Q: What does DFT-r2SCAN give for an In atom (bonded to 5 O at 2.07 to 2.21 Å) in InGaZnO4 (amorphous, low density, 5.53 g/cm³) (defect-free quenched configuration #3) (remark: such values missed their lab check, which had only other elements; a learned potential made the glass)?
A: The ¹¹⁵In quadrupolar coupling constant C_Q is 311 MHz and the quadrupolar asymmetry parameter ηQ is 0.66.